Simulation summary

With HSE06 hybrid DFT, we obtain for the (Fe_Ga–Zn_Ga) defect complex in gallium mononitride (charge -1, spin 5/2, about Cs symmetry, nucleus: Fe with 4 N at 1.92 to 1.98 Å, part of the defect and with the most spin) (remark: transition-metal guests' couplings missed their lab check; the orbital term is left out, and may be large) a ⁵⁷Fe hyperfine principal value of smallest magnitude of -15.1 MHz, a ⁵⁷Fe principal HFCC (middle of the three by magnitude) of -15.1 MHz, a largest-magnitude principal component of A(⁵⁷Fe) of -15.5 MHz and a core contribution to A_iso(⁵⁷Fe) of -27.2 MHz.